Computed values

Mn2CoNiSi2 (space group Pmc21), 1:1 superlattice by DFT-r2SCAN => net moment 1.15 μB per atom
MgLaGa4 (space group F-43m) by DFT-r2SCAN => energy of formation -0.29 eV per atom
SiGeS4 (space group Pc), 2:2 superlattice by DFT-PBEsol => mean electronic relative permittivity 5.821, long-wavelength refractive index (mean over directions) 2.413
Nb2Cd3Ir3 (space group R-3m), 1:1 superlattice by optPBE-vdW => energy of formation 0.09 eV per atom
LuLa3O (space group Pm-3m) by DFT-HSE06 => calculated band gap 0.00 eV
HfLi2Au2Hg (space group Cm) by DFT-PBEsol => density of states within about 0.4 eV of the Fermi level 0.379 states/eV per atom
Sc6Ru4FeCo (space group P4/mmm), 1 + 1 superlattice by PBEsol+SOC => net moment 0.11 μB per atom
2H-AuAlO2 (space group P63/mmc) by DFT (LDA) => density of states within about 0.4 eV of the Fermi level 0.292 states/eV per atom
PbAt2, isolated sheet, bilayer, parallel stacking, At above subsurface At by SCAN+rVV10 => electron affinity 3.95 eV
MgCdZnHgSe4 (space group Pmm2), 1:1 superlattice by DFT-HSE06 => calculated band gap 1.46 eV
La2Ni2SnSiN2 (space group P21/m), 2:2 superlattice by DFT-r2SCAN => density 7.053 g/cm³, mean distance to the nearest neighbour 2.143 Å, lattice constant a 7.770 Å, lattice constant b 3.954 Å, lattice constant c 8.751 Å, β of the conventional cell 93.33 °
MgNbCo2 (space group Fm-3m) by MACE-MPA-0 (machine-learned potential) => bulk modulus 159 GPa